DFT results

| Compound | Space group | Case | Functional | Ionization energy [eV] |
|---|---|---|---|---|
| ClLi4P | R-3m, no. 166 | (11-20) face, film thickness 4.2 Å | PBEsol | 3.85 |
| Cd2ZnTe3 (cadmium zinc telluride) | Imm2, no. 44 | (100) face, film thickness 4.5 Å | PBE | 5.31 |
| GaAlBi2 | P3m1 | (11-20) surface, 4.5 Å film | PBEsol | 4.79 |
| diamond cubic Si | Fd-3m, no. 227 | (001) face, slab thickness 8.2 Å, H-passivated | PBE | 5.15 |